At the LAK on r2SCAN geometries level, SiGe (space group F-43m) doped with 8.7×10²⁰ cm⁻³ P occupying 3.7% of the Si sublattice (ordered alloy supercell, periodic charge-neutral doping, pristine r2SCAN lattice constants, SOC not included) (remark: not checked against measurements) shows a band velocity relative to the undoped band's (corrected for the array's band folding, at the Fermi surface) of 0.95, a spectral weight kept by the unfolded band (at the Fermi surface) of 93 %, a share of the band on P (at the Fermi surface) of 7.0 % and a share of the band on the replaced atom before doping (at the Fermi surface) of 1.7 %.
According to LAK on r2SCAN geometries, SnO2 (P42/mnm) with Nb on 2.08% of the Sn sites (5.7×10²⁰ cm⁻³) (periodic array of neutral dopants, at the undoped r2SCAN lattice, no spin-orbit coupling) (remark: not checked against measurements; dopant states pin the Fermi level, so the carrier count is an estimate) has a band velocity relative to the undoped band's (corrected for the array's band folding, conduction band, at the level that one electron per dopant would reach) of 0.98, a spectral weight kept by the unfolded band (conduction band, at the level that one electron per dopant would reach) of 97 %, a share of the band on Nb (conduction band, at the level that one electron per dopant would reach) of 0.3 % and a share of the band on the replaced atom before doping (conduction band, at the level that one electron per dopant would reach) of 1.2 %.
At the TASK on r2SCAN geometries level, Te-doped GaN (P63mc, 1.39% of N sites substituted, 6.1×10²⁰ cm⁻³) (periodic neutral impurities, r2SCAN lattice of the undoped host, spin-orbit coupling neglected) (remark: not checked against measurements) shows a band velocity relative to the undoped band's (corrected for the array's band folding, at the Fermi surface) of 0.99, a spectral weight kept by the unfolded band (at the Fermi surface) of 93 %, a share of the band on Te (at the Fermi surface) of 0.4 % and a share of the band on the replaced atom before doping (at the Fermi surface) of 0.9 %.
According to HSE06 on r2SCAN geometries, R3m InGaZnO4 with 11.1% of the In atoms replaced by W (1.4×10²¹ cm⁻³) (host crystal with unmixed Ga and Zn layers at its undoped r2SCAN lattice constants, regularly spaced neutral dopants on sites with mirror symmetry only, without spin-orbit effects) (remark: not checked against measurements; dopant states pin the Fermi level, so the carrier count is an estimate) has a band velocity relative to the undoped band's (corrected for the array's band folding, conduction band, at the level that one electron per dopant would reach) of 0.97, a spectral weight kept by the unfolded band (conduction band, at the level that one electron per dopant would reach) of 94 %, a share of the band on W (conduction band, at the level that one electron per dopant would reach) of 3.4 % and a share of the band on the replaced atom before doping (conduction band, at the level that one electron per dopant would reach) of 2.9 %.
According to r2SCAN on r2SCAN+rVV10 geometries, 2H-WS2 (space group P63/mmc) with Cl replacing 2.08% of the S atoms (7.7×10²⁰ cm⁻³) (bulk layered material, ordered neutral dopants, lattice constants fixed at pristine r2SCAN+rVV10 values, SOC neglected) (remark: not checked against measurements; the band is ill-defined at some k-points) has a band velocity relative to the undoped band's (corrected for the array's band folding, at the Fermi surface) of 0.98, a spectral weight kept by the unfolded band (at the Fermi surface) of 85 %, a share of the band on Cl (at the Fermi surface) of 1.4 % and a share of the band on the replaced atom before doping (at the Fermi surface) of 0.5 %.
According to TASK on r2SCAN geometries, Ge (Fd-3m) with As on 0.463% of the Ge sites (2.0×10²⁰ cm⁻³) (periodic array of neutral dopants, at the undoped r2SCAN lattice, no spin-orbit coupling, conduction band edge taken at L) (remark: not checked against measurements) has a band velocity relative to the undoped band's (corrected for the array's band folding, at the Fermi surface) of 0.97, a spectral weight kept by the unfolded band (at the Fermi surface) of 91 %, a share of the band on As (at the Fermi surface) of 2.3 % and a share of the band on the replaced atom before doping (at the Fermi surface) of 0.5 %.
According to r²SCAN, diamond-structure Ge (Fd-3m) in which N replaces 1.85% of the atoms (N_N = 8.1×10²⁰ cm⁻³) (neutral dopants arranged periodically, fixed undoped r2SCAN cell, without spin-orbit interaction, Ec evaluated at L) (remark: not checked against measurements; its carriers are neither clearly free nor bound) has a band velocity relative to the undoped band's (corrected for the array's band folding, conduction band, at the level that one electron per dopant would reach) of 0.85, a spectral weight kept by the unfolded band (conduction band, at the level that one electron per dopant would reach) of 68 %, a share of the band on N (conduction band, at the level that one electron per dopant would reach) of 5.5 % and a share of the band on the replaced atom before doping (conduction band, at the level that one electron per dopant would reach) of 1.9 %.
At the TASK on r2SCAN geometries level, GaN:Mg (P63mc, [Mg] = 1.2×10²¹ cm⁻³, 2.78% of Ga sites) (periodic neutral impurities, r2SCAN lattice of the undoped host, spin-orbit coupling neglected) (remark: not checked against measurements) shows a band velocity relative to the undoped band's (corrected for the array's band folding, at the Fermi surface) of 0.90, a spectral weight kept by the unfolded band (at the Fermi surface) of 82 %, a share of the band on Mg (at the Fermi surface) of 0.8 % and a share of the band on the replaced atom before doping (at the Fermi surface) of 0.6 %.
According to TASK on r2SCAN geometries, ZnO:La (P63mc, [La] = 2.6×10²¹ cm⁻³, 6.25% of Zn sites) (periodic neutral impurities, r2SCAN lattice of the undoped host, spin-orbit coupling neglected) (remark: not checked against measurements) has a band velocity relative to the undoped band's (corrected for the array's band folding, at the Fermi surface) of 0.99, a spectral weight kept by the unfolded band (at the Fermi surface) of 85 %, a share of the band on La (at the Fermi surface) of 5.7 % and a share of the band on the replaced atom before doping (at the Fermi surface) of 2.7 %.
At the LAK on r2SCAN geometries level, Zr-doped ZnO (P63mc, 1.39% of Zn sites substituted, 5.9×10²⁰ cm⁻³) (periodic neutral impurities, r2SCAN lattice of the undoped host, spin-orbit coupling neglected) (remark: not checked against measurements) shows a band velocity relative to the undoped band's (corrected for the array's band folding, at the Fermi surface) of 0.99, a spectral weight kept by the unfolded band (at the Fermi surface) of 98 %, a share of the band on Zr (at the Fermi surface) of 0.5 % and a share of the band on the replaced atom before doping (at the Fermi surface) of 0.6 %.
At the TASK on r2SCAN geometries level, Si3Ge (P-4m2) with C on 6.25% of the Ge sites (7.5×10²⁰ cm⁻³) (ordered alloy, periodic array of neutral dopants, at the undoped r2SCAN lattice, no spin-orbit coupling) (remark: not checked against measurements) shows a band velocity relative to the undoped band's (corrected for the array's band folding, conduction band, at the level that one electron per dopant would reach) of 0.97, a spectral weight kept by the unfolded band (conduction band, at the level that one electron per dopant would reach) of 90 %, a share of the band on C (conduction band, at the level that one electron per dopant would reach) of 1.9 % and a share of the band on the replaced atom before doping (conduction band, at the level that one electron per dopant would reach) of 1.6 %.
According to TASK on r2SCAN geometries, SnO2 (P42/mnm) with Ta on 3.12% of the Sn sites (8.6×10²⁰ cm⁻³) (periodic array of neutral dopants, at the undoped r2SCAN lattice, no spin-orbit coupling) (remark: not checked against measurements) has a band velocity relative to the undoped band's (corrected for the array's band folding, at the Fermi surface) of 0.95, a spectral weight kept by the unfolded band (at the Fermi surface) of 94 %, a share of the band on Ta (at the Fermi surface) of 1.6 % and a share of the band on the replaced atom before doping (at the Fermi surface) of 1.7 %.
According to r²SCAN, R3m InGaZnO4 with 25% of the In atoms replaced by Hf (3.1×10²¹ cm⁻³) (periodically doped crystal, Ga and Zn segregated by layer, neutral dopants, cell held at the pristine r2SCAN size and shape, no spin-orbit interaction) (remark: not checked against measurements) has a band velocity relative to the undoped band's (corrected for the array's band folding, at the Fermi surface) of 0.93, a spectral weight kept by the unfolded band (at the Fermi surface) of 91 %, a share of the band on Hf (at the Fermi surface) of 3.8 % and a share of the band on the replaced atom before doping (at the Fermi surface) of 6.0 %.
At the LAK on r2SCAN geometries level, GaAs (F-43m) with Be on 1.56% of the Ga sites (3.4×10²⁰ cm⁻³) (periodic array of neutral dopants, at the undoped r2SCAN lattice, no spin-orbit coupling) (remark: not checked against measurements) shows a band velocity relative to the undoped band's (corrected for the array's band folding, at the Fermi surface) of 0.99, a spectral weight kept by the unfolded band (at the Fermi surface) of 99 %, a share of the band on Be (at the Fermi surface) of 0.4 % and a share of the band on the replaced atom before doping (at the Fermi surface) of 0.4 %.
At the LAK on r2SCAN geometries level, In2O3:Lu (Ia-3, 6.25% of In sites, [Lu] = 1.9×10²¹ cm⁻³) (neutral dopant in a periodic supercell, site coordinated by 6 O, undoped r2SCAN lattice parameters, site symmetry 2, without SOC) (remark: not checked against measurements; another form is close in energy, and other methods may prefer it) shows a band velocity relative to the undoped band's (corrected for the array's band folding, conduction band, at the level that one electron per dopant would reach) of 0.99, a spectral weight kept by the unfolded band (conduction band, at the level that one electron per dopant would reach) of 97 %, a share of the band on Lu (conduction band, at the level that one electron per dopant would reach) of 1.4 % and a share of the band on the replaced atom before doping (conduction band, at the level that one electron per dopant would reach) of 3.4 %.
According to LAK on r2SCAN geometries, In2O3:Nb (Ia-3, 6.25% of In sites, [Nb] = 1.9×10²¹ cm⁻³) (neutral dopant in a periodic supercell, site coordinated by 6 O, undoped r2SCAN lattice parameters, site symmetry 2, without SOC) (remark: not checked against measurements; another form is close in energy, and other methods may prefer it) has a band velocity relative to the undoped band's (corrected for the array's band folding, at the Fermi surface) of 0.84, a spectral weight kept by the unfolded band (at the Fermi surface) of 80 %, a share of the band on Nb (at the Fermi surface) of 12 % and a share of the band on the replaced atom before doping (at the Fermi surface) of 3.4 %.
At the r²SCAN level, diamond-structure Si (Fd-3m) in which Te replaces 1.56% of the atoms (N_Te = 7.7×10²⁰ cm⁻³) (periodic neutral impurities, r2SCAN lattice of the undoped host, spin-orbit coupling neglected) (remark: not checked against measurements; the band is ill-defined at some k-points; the mass is rough, as the band is strongly mixed) shows a band velocity relative to the undoped band's (corrected for the array's band folding, at the Fermi surface) of 0.96.
According to TASK on r2SCAN geometries, the 3C polytype of SiC (F-43m) with arsenic substituting for 3.12% of the silicon at a dopant density of 1.5×10²¹ cm⁻³ (periodic neutral impurities, r2SCAN lattice of the undoped host, spin-orbit coupling neglected) (remark: not checked against measurements) has a band velocity relative to the undoped band's (corrected for the array's band folding, at the Fermi surface) of 0.99, a spectral weight kept by the unfolded band (at the Fermi surface) of 99 %, a share of the band on As (at the Fermi surface) of 4.7 % and a share of the band on the replaced atom before doping (at the Fermi surface) of 2.3 %.
According to HSE06 on r2SCAN geometries, InGaZnO4 (R3m) with Ti on 11.1% of the Zn sites (1.4×10²¹ cm⁻³) (crystal with Ga and Zn in separate layers, periodic array of neutral dopants, at the undoped r2SCAN lattice, no spin-orbit coupling) (remark: not checked against measurements) has a band velocity relative to the undoped band's (corrected for the array's band folding, at the Fermi surface) of 1.01, a spectral weight kept by the unfolded band (at the Fermi surface) of 98 %, a share of the band on Ti (at the Fermi surface) of 0.8 % and a share of the band on the replaced atom before doping (at the Fermi surface) of 0.9 %.
According to TASK on r2SCAN geometries, R3m InGaZnO4 with 11.1% of the Ga atoms replaced by Al (1.4×10²¹ cm⁻³) (periodically doped crystal, Ga and Zn segregated by layer, neutral dopants, cell held at the pristine r2SCAN size and shape, no spin-orbit interaction) (remark: not checked against measurements) has a band velocity relative to the undoped band's (corrected for the array's band folding, conduction band, at the level that one electron per dopant would reach) of 0.99, a spectral weight kept by the unfolded band (conduction band, at the level that one electron per dopant would reach) of 99 %, a share of the band on Al (conduction band, at the level that one electron per dopant would reach) of 0.5 % and a share of the band on the replaced atom before doping (conduction band, at the level that one electron per dopant would reach) of 2.1 %.
According to r²SCAN, Ga-doped ZnO (P63mc, 1.39% of Zn sites substituted, 5.9×10²⁰ cm⁻³) (periodic neutral impurities, r2SCAN lattice of the undoped host, spin-orbit coupling neglected) (remark: not checked against measurements) has a band velocity relative to the undoped band's (corrected for the array's band folding, at the Fermi surface) of 1, a spectral weight kept by the unfolded band (at the Fermi surface) of 99 %, a share of the band on Ga (at the Fermi surface) of 1.1 % and a share of the band on the replaced atom before doping (at the Fermi surface) of 0.6 %.
According to TASK on r2SCAN geometries, Si (Fd-3m) with Sn on 1.85% of the Si sites (9.2×10²⁰ cm⁻³) (periodic array of neutral dopants, at the undoped r2SCAN lattice, no spin-orbit coupling) (remark: not checked against measurements) has a band velocity relative to the undoped band's (corrected for the array's band folding, conduction band, at the level that one electron per dopant would reach) of 1, a spectral weight kept by the unfolded band (conduction band, at the level that one electron per dopant would reach) of 98 %, a share of the band on Sn (conduction band, at the level that one electron per dopant would reach) of 2.1 % and a share of the band on the replaced atom before doping (conduction band, at the level that one electron per dopant would reach) of 1.9 %.
According to TASK on r2SCAN geometries, InGaZnO4 (R3m) doped with magnesium to 7.7×10²⁰ atoms/cm³ (6.25% of the zinc sites) (periodically doped crystal, Ga and Zn segregated by layer, neutral dopants, cell held at the pristine r2SCAN size and shape, no spin-orbit interaction) (remark: not checked against measurements) has a band velocity relative to the undoped band's (corrected for the array's band folding, conduction band, at the level that one electron per dopant would reach) of 0.99, a spectral weight kept by the unfolded band (conduction band, at the level that one electron per dopant would reach) of 100 %, a share of the band on Mg (conduction band, at the level that one electron per dopant would reach) of 0.1 % and a share of the band on the replaced atom before doping (conduction band, at the level that one electron per dopant would reach) of 0.5 %.
According to LAK on r2SCAN geometries, β-Ga2O3 (space group C2/m) doped with 6.3×10²⁰ cm⁻³ Al substituting for 1.67% of the Ga (ordered array of neutral impurities, 6 nearest-neighbor O, pure host's r2SCAN lattice, local symmetry Cs, spin-orbit coupling neglected) (remark: not checked against measurements; another form is close in energy, and other methods may prefer it) has a band velocity relative to the undoped band's (corrected for the array's band folding, conduction band, at the level that one electron per dopant would reach) of 0.99, a spectral weight kept by the unfolded band (conduction band, at the level that one electron per dopant would reach) of 100 %, a share of the band on Al (conduction band, at the level that one electron per dopant would reach) of 0.3 % and a share of the band on the replaced atom before doping (conduction band, at the level that one electron per dopant would reach) of 0.9 %.
At the r²SCAN level, the 3C polytype of SiC (F-43m) with arsenic substituting for 6.25% of the silicon at a dopant density of 3.0×10²¹ cm⁻³ (periodic neutral impurities, r2SCAN lattice of the undoped host, spin-orbit coupling neglected) (remark: not checked against measurements) shows a band velocity relative to the undoped band's (corrected for the array's band folding, at the Fermi surface) of 0.97, a spectral weight kept by the unfolded band (at the Fermi surface) of 99 %, a share of the band on As (at the Fermi surface) of 8.2 % and a share of the band on the replaced atom before doping (at the Fermi surface) of 4.7 %.
At the r²SCAN level, InGaZnO4 (R3m) with Ti on 4% of the Ga sites (4.9×10²⁰ cm⁻³) (crystal with Ga and Zn in separate layers, periodic array of neutral dopants, at the undoped r2SCAN lattice, no spin-orbit coupling) (remark: not checked against measurements) shows a band velocity relative to the undoped band's (corrected for the array's band folding, at the Fermi surface) of 0.98, a spectral weight kept by the unfolded band (at the Fermi surface) of 99 %, a share of the band on Ti (at the Fermi surface) of 0.2 % and a share of the band on the replaced atom before doping (at the Fermi surface) of 0.6 %.
At the HSE06 on r2SCAN geometries level, 3C-SiC (F-43m) with B on 3.12% of the Si sites (1.5×10²¹ cm⁻³) (periodic array of neutral dopants, at the undoped r2SCAN lattice, no spin-orbit coupling) (remark: not checked against measurements) shows a band velocity relative to the undoped band's (corrected for the array's band folding, at the Fermi surface) of 1.01, a spectral weight kept by the unfolded band (at the Fermi surface) of 95 %, a share of the band on B (at the Fermi surface) of 1.8 % and a share of the band on the replaced atom before doping (at the Fermi surface) of 0.9 %.
According to LAK on r2SCAN geometries, Hf-doped ZnO (P63mc, 2.08% of Zn sites substituted, 8.8×10²⁰ cm⁻³) (periodic neutral impurities, r2SCAN lattice of the undoped host, spin-orbit coupling neglected) (remark: not checked against measurements) has a band velocity relative to the undoped band's (corrected for the array's band folding, at the Fermi surface) of 0.99, a spectral weight kept by the unfolded band (at the Fermi surface) of 98 %, a share of the band on Hf (at the Fermi surface) of 1.0 % and a share of the band on the replaced atom before doping (at the Fermi surface) of 0.9 %.
At the TASK on r2SCAN geometries level, germanium-doped 4H-SiC (P6_3mc) containing 1.0×10²¹ cm⁻³ of substitutional Ge_C (2.08% of that sublattice) (neutral dopants periodically arranged on quasi-cubic sites (4 Si neighbors, symmetry 3m), undoped lattice constants from r2SCAN, SOC omitted) (remark: not checked against measurements; another form is close in energy, and other methods may prefer it) shows a band velocity relative to the undoped band's (corrected for the array's band folding, conduction band, at the level that one electron per dopant would reach) of 0.97, a spectral weight kept by the unfolded band (conduction band, at the level that one electron per dopant would reach) of 94 %, a share of the band on Ge (conduction band, at the level that one electron per dopant would reach) of 1.7 % and a share of the band on the replaced atom before doping (conduction band, at the level that one electron per dopant would reach) of 1.0 %.
At the LAK on r2SCAN+rVV10 geometries level, substitutionally doped 2H-MoSe2 (P63/mmc, As on Se, site fraction 6.25%, N_As = 2.0×10²¹ cm⁻³) (bulk layered material, ordered neutral dopants, lattice constants fixed at pristine r2SCAN+rVV10 values, SOC neglected) (remark: not checked against measurements) shows a band velocity relative to the undoped band's (corrected for the array's band folding, at the Fermi surface) of 0.93, a spectral weight kept by the unfolded band (at the Fermi surface) of 80 %, a share of the band on As (at the Fermi surface) of 3.5 % and a share of the band on the replaced atom before doping (at the Fermi surface) of 1.6 %.
At the HSE06 on r2SCAN geometries level, SnO2 (P42/mnm) with Cl on 1.56% of the O sites (8.6×10²⁰ cm⁻³) (periodic array of neutral dopants, at the undoped r2SCAN lattice, site symmetry mm2, no spin-orbit coupling) (remark: not checked against measurements; another form is close in energy, and other methods may prefer it) shows a band velocity relative to the undoped band's (corrected for the array's band folding, at the Fermi surface) of 1.01, a spectral weight kept by the unfolded band (at the Fermi surface) of 98 %, a share of the band on Cl (at the Fermi surface) of 0.9 % and a share of the band on the replaced atom before doping (at the Fermi surface) of 0.7 %.
At the LAK on r2SCAN geometries level, InP (space group F-43m) doped with 6.1×10²⁰ cm⁻³ Mg occupying 3.12% of the In sublattice (periodic impurity array (q = 0), undoped r2SCAN+rVV10 latt. params., w/o SOC) (remark: not checked against measurements) shows a band velocity relative to the undoped band's (corrected for the array's band folding, at the Fermi surface) of 0.97, a spectral weight kept by the unfolded band (at the Fermi surface) of 98 %, a share of the band on Mg (at the Fermi surface) of 0.3 % and a share of the band on the replaced atom before doping (at the Fermi surface) of 0.8 %.